First-principles data

BiP5 [P21/m], hole-type charge carriers by HSE06 + SOC -> peak τ-scaled power factor σS²/τ at 300 K 4.0 ×10¹⁰ W/(m K² s), peak τ-scaled power factor σS²/τ at 600 K 11 ×10¹⁰ W/(m K² s), peak τ-scaled power factor σS²/τ at 900 K 17 ×10¹⁰ W/(m K² s)
matlockite-type SrClF, electron carriers by HSE06 + SOC -> peak τ-scaled power factor σS²/τ at 300 K 3.3 ×10¹⁰ W/(m K² s), peak τ-scaled power factor σS²/τ at 600 K 12 ×10¹⁰ W/(m K² s), peak τ-scaled power factor σS²/τ at 900 K 25 ×10¹⁰ W/(m K² s)
Zn2SnSiAs4 [I-4], electrons by r²SCAN + SOC -> peak τ-scaled power factor σS²/τ at 300 K 9.2 ×10¹⁰ W/(m K² s), peak τ-scaled power factor σS²/τ at 600 K 35 ×10¹⁰ W/(m K² s), peak τ-scaled power factor σS²/τ at 900 K 68 ×10¹⁰ W/(m K² s)
Ca2BiScO6 [P21/c], electron carriers by HSE06 + SOC -> peak τ-scaled power factor σS²/τ at 300 K 8.3 ×10¹⁰ W/(m K² s), peak τ-scaled power factor σS²/τ at 600 K 27 ×10¹⁰ W/(m K² s), peak τ-scaled power factor σS²/τ at 900 K 45 ×10¹⁰ W/(m K² s)
Ba4InTaO8 [Cmmm], electron carriers by HSE06 + SOC -> peak τ-scaled power factor σS²/τ at 300 K 6.6 ×10¹⁰ W/(m K² s), peak τ-scaled power factor σS²/τ at 600 K 20 ×10¹⁰ W/(m K² s), peak τ-scaled power factor σS²/τ at 900 K 31 ×10¹⁰ W/(m K² s)
Sr4AsNTe [Cmcm], holes by HSE06 + SOC -> maximum PF/τ at 300 K with a Seebeck coefficient of at least 100 μV/K in magnitude 7.1 ×10¹⁰ W/(m K² s)
Rh2WO6 [P42/mnm], electron carriers by HSE06 + SOC -> maximum PF/τ at 300 K with a Seebeck coefficient of at least 100 μV/K in magnitude 3.3 ×10¹⁰ W/(m K² s)
Y6SeO12 [R-3], electron carriers by r²SCAN + SOC -> peak τ-scaled power factor σS²/τ at 300 K 4.1 ×10¹⁰ W/(m K² s), peak τ-scaled power factor σS²/τ at 600 K 11 ×10¹⁰ W/(m K² s), peak τ-scaled power factor σS²/τ at 900 K 17 ×10¹⁰ W/(m K² s)
Sr2Zn2As3 [C2/m], holes by HSE06 + SOC -> peak τ-scaled power factor σS²/τ at 300 K 8.0 ×10¹⁰ W/(m K² s), peak τ-scaled power factor σS²/τ at 600 K 15 ×10¹⁰ W/(m K² s), peak τ-scaled power factor σS²/τ at 900 K 20 ×10¹⁰ W/(m K² s)
AuInO2 [R-3m], electron carriers by r²SCAN + SOC (remark: The undoped crystal's own electrons and holes change the coefficient by 10 μV/K or more up to 10¹⁸ per cm³ at 300 K, up to 10¹⁹ at 600 K and up to 10²⁰ at 900 K, and the second set's often at heavier doping and lower temperature too. Those values, of which some even have their sign reversed, hang on the gap, and on giving electrons and holes the same relaxation time. r2SCAN usually makes a gap too narrow. HSE06 gives these bands a gap of 0.95 eV) -> maximum PF/τ at 900 K with a Seebeck coefficient of at least 100 μV/K in magnitude 12 ×10¹⁰ W/(m K² s)
Ge3AsP2 [C2/m], electron carriers by r²SCAN + SOC (remark: The undoped crystal's own electrons and holes change the coefficient by 10 μV/K or more up to 10¹⁹ per cm³ at 900 K, and the second set's often at heavier doping and lower temperature too. Those values hang on the gap, and on giving electrons and holes the same relaxation time. r2SCAN usually makes a gap too narrow. HSE06 gives these bands a gap of 1.07 eV) -> peak τ-scaled power factor σS²/τ at 300 K 25 ×10¹⁰ W/(m K² s), peak τ-scaled power factor σS²/τ at 600 K 68 ×10¹⁰ W/(m K² s), peak τ-scaled power factor σS²/τ at 900 K 110 ×10¹⁰ W/(m K² s)
Cu3NbSeS3 [R3m], electron carriers by HSE06 + SOC -> peak τ-scaled power factor σS²/τ at 300 K 14 ×10¹⁰ W/(m K² s), peak τ-scaled power factor σS²/τ at 600 K 34 ×10¹⁰ W/(m K² s), peak τ-scaled power factor σS²/τ at 900 K 44 ×10¹⁰ W/(m K² s)